Computed values

* a-SiO2 surface at a coverage of 4.1 OH/nm², band of the Si-O stretch of OH bonded to Si (mixed with the motion of the slab's own bonds; one mode per cell) at the reacting site before the step O-H* + O-Hf(OMe)3* → (O)2Hf(OMe)2* + MeOH (earlier: Hf(OMe)4 monomer binds at O-H and loses OMe as MeOH), supercell cross-section 1.5 nm²: DFT-PBEsol (remark: not checked against measurements; one small patch, and a learned potential made the glass; rough, from few k-points) absolute IR intensity A per cell (E ∥ surface, both directions summed) 770 km/mol